DFT results

HSE06@PBE predicts that triclinic ordered Na₃.₅Li₀.₅B₂O₅ [#1] (under biaxial strain of +1% in the (001) plane) has a calculated band-gap energy of 5.33 eV.